Calculated properties

We ran rev-vdW-DF2 on Sn2N2BrI in No. 25 and found that its calculated smallest direct gap is 0.759 eV.

When C15H7Cl2N4O2 in No. 14 is calculated with HSE12s, the calculated smallest direct gap is 0.490 eV and the orientationally averaged effective hole mass (harmonic average) is 1.121 m_0.

We ran DFT-r2SCAN on In2Sc2Al3N7 in No. 139 (-1.5% (001) biaxial strain) and found that its calculated smallest direct gap is 1.149 eV.

When Lu2CCl2 in No. 166 (+1% axial strain in the [1-100] direction) is calculated with HSE06+D3(BJ), the calculated smallest direct gap is 1.855 eV.

When NaO2I in No. 15 is calculated with HSEsol, the calculated smallest direct gap is 1.924 eV and the optical transition energy (median) is 6.221 eV.

We ran HSE06+D3 on IF5 in Cmc21 (+2% biaxial strain in the (001) plane) and found that its calculated smallest direct gap is 6.622 eV, its strain-induced change in total energy is -0.082 meV atom⁻¹ and its average in-plane normal stress (+ tensile, − compressive) is 0.269 GPa.

When RbNaAg2Se2 in C2/m is calculated with r²SCAN+D3(BJ)-ATM, the calculated smallest direct gap is 2.630 eV.

We ran evGW0@r²SCAN on NbKI5Cl in No. 1 and found that its calculated smallest direct gap is 2.007 eV.

We ran DFT-HSE06 on Al4SrBaS8 in No. 21 (+2% (100) biaxial strain) and found that its calculated smallest direct gap is 4.905 eV, its strain-induced change in total energy is 4.125 meV atom⁻¹ and its average in-plane normal stress (+ tensile, − compressive) is 1.268 GPa.

When ordered GaP0.6As0.4 in No. 5 (applied [010]–[001] shear of +1.12%) is calculated with DFT-r2SCAN, the calculated smallest direct gap is 1.720 eV. Experimentally, GaP0.6As0.4 (alloy, F-43m) has a smallest direct gap of 2.16 eV (polycrystal, 1e+17 carriers per cm³, 300 K, electroreflectance).

We ran DFT-HSE06 on Cd2TaN3 in C2/m and found that its calculated smallest direct gap is 2.226 eV.

We ran DSH on ordered PbS0.75Se0.25 in No. 25 and found that its calculated smallest direct gap is 1.470 eV.